Computed values

| formula | space group | system | theory | remark | result |
|---|---|---|---|---|---|
| the gas-phase dissociative electron attachment e⁻ + ZrCl3Br → ZrCl3⁻ + Br | - | - | PBE0-D3(BJ)//ωB97X-D3(BJ) | not checked against measurements; a ground state's spin is unsure | thermochemical threshold energy at 0 K 2.92 eV |
| YPdGe | Imm2 | r2SCAN structure, axes a < c < b | DFT-HSE06 | - | ballistic conductance per area (across the (111) plane) 0.368 ×10¹⁵ S/m² |
| a rearranged form of fluorinated monoclinic ZrO2(-111), with F, after replacing 4.5 O per nm² by 2 F each | - | 1.33 nm² cell | r2SCAN+rVV10 | a rebuilt layer, which a real surface needn't reach | highest occupied level of the slab's upper half (relative to vacuum) -8.95 eV; lowest unoccupied level of the slab's upper half (relative to vacuum) -4.05 eV |
| amorphous MoO3 with an OH density of 4.1 nm⁻², as a model of native Mo oxide | - | reaction [C4H9S]* + MoO2Cl2 → Cl* + [C4H9S]MoO2Cl at a full inhibitor layer of butanethiol (bound by BuSH + OH* → C4H9S* + H2O; 4.1 per nm²), less one molecule per cell,, 1.46 nm² cell, gas at 10 Pa | transition-state theory on HSE06-D3(BJ)//r2SCAN+rVV10 | not checked against measurements; from a constrained structure, not a true saddle; in the adsorbed product the ligand only bridges to the surface; its electronic state is in doubt; one patch of a glass that a learned potential made; with estimated vibrations | log10 of the net rate per site in s⁻¹, ignoring competing reactions (250 °C) -4.5; log10 of the net rate per site in s⁻¹, ignoring competing reactions (400 °C) -3.5; log10 of the net rate per site in s⁻¹, ignoring competing reactions (550 °C) -2.9 |
| perovskite (CaTiO3)_8 containing 4 Ca-site La and 4 Ti-site Al | - | one quasi-random cell, stress-free, space group P1, pseudocubic axes a ≤ b ≤ c, single domain at 0 K and fixed strain | DFT-PBEsol | the same calculation in r2SCAN+rVV10 missed its lab check; the perovskite cell's tilts and polarity may come from its cation order; the cell is polar, so this may be a frozen ferroelectric's response; r2SCAN+rVV10 overestimates undoped CaTiO3's permittivity | permittivity between fields of ±1 MV/cm (along c) 50.4; polarization induced by 1 MV/cm (along c, in the stiffer sense) 4.15 μC/cm²; energy density stored at 1 MV/cm (along c, in the stiffer sense) 2.03 J/cm³; polarization induced by 1 MV/cm (along c, in the softer sense) 4.59 μC/cm²; energy density stored at 1 MV/cm (along c, in the softer sense) 2.32 J/cm³ |
| amorphous SiO2 with 4.1 OH/nm² | - | reaction O-[C5H13O2Si]* + Ru(EtCp)(dmpd) → O-Ru(EtCp)* + [C5H13O2Si]dmpd (Ru(EtCp)(dmpd) = (2,4-dimethylpentadienyl)(ethylcyclopentadienyl)ruthenium) at a full inhibitor layer of trimethoxy(propyl)silane (bound by Si(nPr)(OMe)3 + H* → SiC5H13O2* + CH4O; 2.8 per nm²), less one molecule per cell,, 1.45 nm² cell | r2SCAN+rVV10 | not checked against measurements; one patch of a glass that a learned potential made; the slab has a lower form | reaction energy (from the separated reactants to the adsorbed products) 1.97 eV |
| the gas-phase dissociative electron attachment e⁻ + SiH2FCl → SiH2F + Cl⁻ | - | - | r2SCAN-D4//ωB97X-D3(BJ) | not checked against measurements | thermochemical threshold energy at 0 K 1.22 eV |
| Ru (0001), bare | - | tricarbonyl(1,3-cyclohexadiene)ruthenium adsorbed on a full inhibitor layer of butanal (bound by butanal → C4H7O* + ½ H2; 3.8 per nm²), less one molecule per cell,, 1.57 nm² cell, gas at 10 Pa | transition-state theory on r2SCAN+rVV10 | not checked against measurements; it binds more strongly between the inhibitors; the inhibitors move aside, over an unknown barrier; with estimated vibrations | log10 of the equilibrium fractional coverage by the intact molecule, ignoring reactions (250 °C) -9.4 |
| cubic GaAs | F-43m, #216 | in shear on (110) along [1-10], other stresses relaxed | DFT-r2SCAN | - | lowest phonon frequency (over a small supercell's wavevectors without the translations, negative if imaginary, at 31.5% shear strain) 1.71 THz |
| monoclinic Ba3Ge2N2 | P2_1/m, #11 | r2SCAN structure, axes b < a < c | r2SCAN + Boltzmann transport with a constant mean free path | not checked against measurements; without dispersion, so weakly bound layers or chains may lie too far apart | transverse orbital magnetoresistance Δρ/ρ (averaged over three axes, with field times mean free path at 100 T nm) 1.3 %; transverse orbital magnetoresistance Δρ/ρ (averaged over three axes, with field times mean free path at 1000 T nm) 65 %; longitudinal orbital magnetoresistance Δρ/ρ (averaged over three axes, with field times mean free path at 100 T nm) 1.5 %; longitudinal orbital magnetoresistance Δρ/ρ (averaged over three axes, with field times mean free path at 1000 T nm) 54 % |
| non-crystalline InGaZnO4 | - | Zn atom (bonded to 4 O; 3.39 Å from the defect) at an O vacancy (charge 0; the missing O was bonded to 2 Ga and 1 Zn; nearest metals Ga at 1.3 Å, Zn at 1.9 Å, Ga at 2.5 Å, Ga at 3.1 Å and Zn at 3.4 Å) | DFT-r2SCAN | such values missed their lab check; a learned potential made the glass | quadrupole coupling C_Q of ⁶⁷Zn -17.3 MHz; field-gradient asymmetry η 0.81 |
| Rh(C2H4)(CO)2 on Rh(111) | - | - | rev-vdW-DF2 | - | shortest bond from adsorbate Rh to surface Rh 2.60 Å; shortest bond from adsorbate C to surface Rh 2.02 Å; longest Rh-C bond length within the adsorbate 2.19 Å; C-C bond length within the adsorbate 1.40 Å; longest C-O bond length within the adsorbate 1.24 Å; Rh-O bond length within the adsorbate 2.26 Å |
| Ir(111) with one fcc-bound O atom per four top-layer Ir atoms (2×2 periodicity) | - | F atom (bonded to Ir of the surface; one of 2 alike) of reacted SF4 (split into F2OS (with O from the slab, on Ir) and 2 × F (on Ir)), coverage 0.98 per nm² | r2SCAN+rVV10 | other products may be lower | bond length F-Ir (to the surface) 1.95 Å; height above the adsorbate-free surface's top heavy atom 0.7 Å |
| unpassivated silicon (100) in the p(2×2) tilted-dimer structure | - | Si atom (in C2H6ClSi; bonded to 2 C and Cl, and to Si of the surface) of reacted SiMe2Cl2 (split into C2H6ClSi (on Si) and Cl (on Si)), coverage 0.85 per nm² | r2SCAN on r2SCAN+rVV10 geometries | other products may be lower | Bader charge of Si (ground state) 2.14 e; Bader charge of Si (with the core hole, counting its charge) 1.07 e; adsorbate's gain of Bader electrons with the core hole (which overstates the charge transfer) 0.84 |
| acetic acid adsorbed on bare C54-TiSi2(001) | - | coverage 0.64 per nm², intact | optB88-vdW | not checked against measurements; the thin slab distorts; the surface is metastable, as it has a lower form | adsorption energy (negative if bound) -2.10 eV |
| Be-for-Sn substitution in a freestanding 1T-phase SnS2 monolayer | - | - | dielectric-dependent range-separated hybrid r2SCAN | - | most stable charge with Fermi level in mid gap 0.00 e; highest stable charge 2 e; lowest stable charge -2 e |